Simulation summary

| Formula | Symmetry | Theory | Result |
|---|---|---|---|
| La₃Rh₂Ge₄ | C2/m | DFT-r2SCAN | C46 3.2 GPa |
| Eu₂O₂S | P3̄m1 | DFT-r2SCAN | C11 176 GPa; C12 77.8 GPa; C13 65.0 GPa; C33 163 GPa; C44 66.5 GPa; C14 -4.0 GPa |
| Mg₆MnGa₂ | Cm | DFT-r2SCAN | C11 78.5 GPa; C12 30.2 GPa; C13 34.7 GPa; C22 92.7 GPa; C23 28.3 GPa; C33 73.0 GPa |
| Ta₄Au | Fmmm | DFT-r2SCAN | C44 21.2 GPa; C55 105 GPa; C66 61.3 GPa |